Computed values

With PBEsol, we obtain for the (010) face of Al2Te3 (aluminum telluride) [No. 9] (19.0 Å thick) an electron affinity of 4.09 eV.